Computed values

[HSE] Mg3ZnGa4 (Immm), (100) surface, 7.5 Å film: computed energy gap = 0.00 eV
[PBEsol+DMFT] LaFe2PN (Cmcm), (100) surface, 3.7 Å film: computed energy gap = 0.00 eV